Calculated properties

Ag₂CdZrTe₄ (I4̄2m, no. 121) was studied in DFT (PBEsol), where its single-crystal elastic constant C13 equals 41.16 GPa, its single-crystal elastic constant C33 equals 52.16 GPa, its single-crystal elastic constant C44 equals 7.92 GPa, its isotropic Poisson ratio (VRH) equals 0.427, its speed of sound (longitudinal, polycrystalline) equals 3.057 km s⁻¹ and its speed of sound (shear waves, polycrystal) equals 1.089 km s⁻¹.